Computed values

| Formula | Case | Method | Remark | Result |
|---|---|---|---|---|
| MFM capacitor at 0 V (ferroelectric: tetragonal P4mm PbTiO3 (001), both electrodes: Pt (001)) | 17 cation planes thick, ending in PbO, fcc Pt strained to fit the film, abrupt single-domain model, with Ca in place of all the outermost cations at its top interface, polarized away from the top interface, planes counted from the interface that the polarization points away from | r2SCAN+rVV10 | not checked against measurements | average cation charge from Bader analysis in cation layer 7 1.43 e; average cation charge from Bader analysis in cation layer 8 2.29 e; average cation charge from Bader analysis in cation layer 9 1.43 e; average cation charge from Bader analysis in cation layer 10 2.29 e; average cation charge from Bader analysis in cation layer 11 1.43 e; average cation charge from Bader analysis in cation layer 12 2.30 e |
| short-circuited TiN(111)/Hf0.5Zr0.5O2(001)/TiN(111) capacitor with a polar Pca2_1 film and Ti-terminated electrodes | 8 cation planes thick, ordered alloy, rock-salt TiN strained to fit the film, abrupt single-domain model, polarization counted from cubic fluorite, with 1 O removed for each outermost cation at its top interface, polarized away from the top interface, planes counted from the interface that the polarization points away from | r2SCAN+rVV10 | not checked against measurements; the film became distorted at an interface | average cation charge from Bader analysis in cation layer 7 2.54 e; average cation charge from Bader analysis in cation layer 8 1.97 e |
| short-circuited metal-ferroelectric-metal capacitor of P4mm PbTiO3(001) with RuO2-terminated SrRuO3(001) as the metal | 17 cation planes thick, ending in PbO, cubic perovskite SrRuO3 strained to fit the film, abrupt single-domain model, with Ba in place of all the outermost cations at its top interface, polarized toward the top interface, planes counted from the interface that the polarization points away from | r2SCAN+rVV10 | not checked against measurements | average cation charge from Bader analysis in cation layer 7 1.44 e; average cation charge from Bader analysis in cation layer 8 2.32 e; average cation charge from Bader analysis in cation layer 9 1.44 e; average cation charge from Bader analysis in cation layer 10 2.32 e; average cation charge from Bader analysis in cation layer 11 1.44 e; average cation charge from Bader analysis in cation layer 12 2.32 e |